Calculations on ordered Bi₂S₁.₅Te₁.₅ [C2/m, No. 12] with r²SCAN+rVV10 yield a Bi-site bond distance averaged over the first neighbor shell of 2.930 Å. With PBE, we obtain for FeMoPBi [Pm, No. 6] a Bi-site bond distance averaged over the first neighbor shell of 2.962 Å. Calculations on GeBi₂S₂Te₂ [Cm, No. 8] (at 4 GPa) with r²SCAN (remark: doubtful: the result may have an error that comes from the set-up or the analysis) yield a Bi-site bond distance averaged over the first neighbor shell of 2.923 Å. With PBE, we obtain for Bi₂NaKO₆ [R3, No. 146] (on the lattice of KNaNb2O6) (remark: doubtful: the result may have an error that comes from the set-up or the analysis) a Bi-site bond distance averaged over the first neighbor shell of 2.093 Å.